Computed values

amorphous GaZnO_x (Ga/Zn = 5/1), O atom (bonded to 3 Ga; 3.68 Å from the defect) at interstitial H (charge -1; as a hydroxyl; nearest metals Zn at 2.5 Å, Ga at 2.5 Å, Ga at 2.5 Å, Ga at 2.6 Å and Ga at 2.8 Å) by r²SCAN (remark: such values missed their lab check; a learned potential made the glass; metals trap two of the electrons; includes a lasting rearrangement of the glass) => nuclear quadrupole coupling constant C_Q of ¹⁷O 5.68 MHz, quadrupole asymmetry parameter η 0.48
amorphous-phase Ga<sub>2</sub>O<sub>3</sub>, O atom (bonded to 3 Ga; 3.24 Å from the defect) at an O vacancy (charge +2; the missing O was bonded to 3 Ga; nearest metals Ga at 2.4 Å, Ga at 2.5 Å, Ga at 2.7 Å, Ga at 3.1 Å and Ga at 3.7 Å) by HSE06 on r2SCAN geometries (remark: such values missed their lab check; a learned potential made the glass; includes a lasting rearrangement of the glass) => nuclear quadrupole coupling constant C_Q of ¹⁷O 6.14 MHz
amorphous phase of In-Ga-Zn-O with 5:1:6 cation stoichiometry, O atom (bonded to 2 In and 1 Zn at 1.90 to 2.17 Å), defect-free, quenched sample 5 by r2SCAN with semicore states (remark: such values missed their lab check; a learned potential made the glass) => nuclear quadrupole coupling constant C_Q of ¹⁷O 5.79 MHz
amorphous InZnO_x (In/Zn = 2/1), O atom (bonded to 3 In and 1 Zn; 1.74 Å from the defect) at two interstitial H from a split H2 (charge 0; as one H on metal and a hydroxyl; the metals nearest to either H are Zn at 1.6 Å, Zn at 1.7 Å, In at 2.6 Å, Zn at 2.6 Å and In at 2.6 Å) by r²SCAN (remark: such values missed their lab check; a learned potential made the glass) => nuclear quadrupole coupling constant C_Q of ¹⁷O 2.87 MHz, quadrupole asymmetry parameter η 0.65
amorphous InZnO_x (In/Zn = 1/2), O atom (bonded to 2 In and 1 Zn; 3.64 Å from the defect) at an O vacancy holding one H (charge +1; as H on metal; the missing O was bonded to 1 In and 3 Zn; nearest metals Zn at 1.9 Å, Zn at 2.0 Å, In at 2.3 Å, Zn at 2.6 Å and Zn at 3.4 Å) by LAK on r2SCAN geometries (remark: such values missed their lab check; a learned potential made the glass) => nuclear quadrupole coupling constant C_Q of ¹⁷O 4.04 MHz
amorphous InGaO_x (In/Ga = 1/1), O atom (bonded to 2 In and 1 Ga; 3.10 Å from the defect) at an O vacancy holding two H (charge 0; as two H on metals; the missing O was bonded to 3 Ga; nearest metals Ga at 1.6 Å, Ga at 2.1 Å, Ga at 2.4 Å, In at 3.3 Å and Ga at 3.4 Å) by LAK on r2SCAN geometries (remark: such values missed their lab check; a learned potential made the glass; includes a lasting rearrangement of the glass) => nuclear quadrupole coupling constant C_Q of ¹⁷O 4.78 MHz
amorphous phase of In-Ga-Zn-O with 2:1:3 cation stoichiometry, O atom (bonded to 2 In, 1 Ga and 1 Zn at 1.88 to 2.38 Å), defect-free, quenched sample 7 by LAK on r2SCAN geometries (remark: such values missed their lab check; a learned potential made the glass) => nuclear quadrupole coupling constant C_Q of ¹⁷O 2.18 MHz
amorphous phase of In-Ga-Zn-O with 1:2:1 cation stoichiometry, O atom (bonded to 2 In, 1 Ga and 1 Zn; 3.98 Å from the defect) at interstitial H (charge +1; as a hydroxyl; nearest metals Zn at 2.3 Å, In at 2.4 Å, Ga at 2.6 Å, In at 2.6 Å and Ga at 2.8 Å) by r²SCAN (remark: such values missed their lab check; a learned potential made the glass; the sign means little, as η is near 1) => nuclear quadrupole coupling constant C_Q of ¹⁷O -2.74 MHz, quadrupole asymmetry parameter η 0.92
amorphous phase of In-Ga-Zn-O with 1:1:2 cation stoichiometry, O atom (bonded to 2 In and 2 Zn; 3.68 Å from the defect) at an O vacancy holding two H (charge +2; as one H on metal and a hydroxyl; the missing O was bonded to 1 Ga and 2 Zn; nearest metals Ga at 1.9 Å, Zn at 2.0 Å, Zn at 2.5 Å, Ga at 3.3 Å and Zn at 3.4 Å) by LAK on r2SCAN geometries (remark: such values missed their lab check; a learned potential made the glass) => nuclear quadrupole coupling constant C_Q of ¹⁷O 3.12 MHz
amorphous GaZnO_x (Ga/Zn = 1/2), O atom (bonded to 4 Zn; to 5 Zn without the defect; 2.90 Å from the defect) at an O vacancy with one H 2.4 Å away (charge -1; as H on metal; the missing O was bonded to 1 Ga and 3 Zn; the metals nearest to the vacant site are Zn at 1.6 Å, Ga at 1.8 Å, Zn at 2.0 Å, Zn at 2.5 Å and Zn at 3.5 Å) by r²SCAN (remark: such values missed their lab check; a learned potential made the glass; metals trap two of the electrons, and in HSE06 such forms are almost never as stable as charge +1; the sign means little, as η is near 1) => nuclear quadrupole coupling constant C_Q of ¹⁷O -1.99 MHz, quadrupole asymmetry parameter η 0.91
amorphous In-Ga-Zn oxide (In:Ga:Zn = 4:1:1), O atom (bonded to 3 In and 1 Zn at 2.04 to 2.36 Å), defect-free, quenched sample 6 by LAK on r2SCAN geometries (remark: such values missed their lab check; a learned potential made the glass) => nuclear quadrupole coupling constant C_Q of ¹⁷O 3.39 MHz
amorphous-phase In<sub>2</sub>O<sub>3</sub>, O atom (bonded to 4 In; 2.36 Å from the defect) at an O vacancy (charge 0; the missing O was bonded to 4 In; nearest metals In at 1.7 Å, In at 2.0 Å, In at 2.3 Å, In at 2.7 Å and In at 3.4 Å) by r²SCAN (remark: such values missed their lab check; a learned potential made the glass) => nuclear quadrupole coupling constant C_Q of ¹⁷O 1.54 MHz, quadrupole asymmetry parameter η 0.72
amorphous InGaO_x (In/Ga = 2/1), O atom (bonded to 2 In and 1 Ga; 3.36 Å from the defect) at an O vacancy holding two H (charge 0; as two H on metals; the missing O was bonded to 2 In and 1 Ga; nearest metals Ga at 1.9 Å, In at 2.0 Å, In at 2.1 Å, In at 3.4 Å and In at 3.8 Å) by r²SCAN (remark: such values missed their lab check; a learned potential made the glass; the structure isn't a minimum in HSE06; includes a lasting rearrangement of the glass) => nuclear quadrupole coupling constant C_Q of ¹⁷O 4.60 MHz, quadrupole asymmetry parameter η 0.49
amorphous GaZnO_x (Ga/Zn = 2/1), O atom (bonded to 1 Ga and 2 Zn at 1.80 to 1.95 Å), defect-free, quenched sample 8 by LAK on r2SCAN geometries (remark: such values missed their lab check; a learned potential made the glass) => nuclear quadrupole coupling constant C_Q of ¹⁷O 4.44 MHz
amorphous InZnO_x (In/Zn = 1/5), O atom (bonded to 4 Zn; 2.68 Å from the defect) at interstitial H (charge +1; as a hydroxyl; nearest metals Zn at 2.4 Å, Zn at 2.4 Å, Zn at 2.5 Å, Zn at 2.8 Å and Zn at 2.8 Å) by LAK on r2SCAN geometries (remark: such values missed their lab check; a learned potential made the glass) => nuclear quadrupole coupling constant C_Q of ¹⁷O -2.01 MHz
amorphous phase of In-Ga-Zn-O with 2:3:1 cation stoichiometry, O atom (bonded to 3 In and 1 Ga; 3.80 Å from the defect) at interstitial H (charge -1; as H on metal; nearest metals In at 1.8 Å, Ga at 1.9 Å, In at 2.5 Å, Zn at 2.6 Å and In at 3.2 Å) by r²SCAN (remark: such values missed their lab check; a learned potential made the glass; usually not the lowest form at this charge) => nuclear quadrupole coupling constant C_Q of ¹⁷O 2.60 MHz, quadrupole asymmetry parameter η 0.89